In₉SnBi₂ in P4/mmm, neutral In_Bi defect, 24-atom cell by r²SCAN+SOC (remark: doubtful: the cells may differ in a second way, such as a distortion that only some of them made, so their differences needn't come from the stated change) → N(E) within ~0.4 eV of EF 0.440 states/eV per atom